DFT results

According to DFT-PBEsol, tetragonal Ag₂CaS₄Sn [I4̄2m] has a ΔE_f of -0.7 eV/atom.
At the PET-OMat-S (machine-learned potential) level, La4SnSiGe4 [P4/m] shows a ΔE_f of -0.7 eV/atom.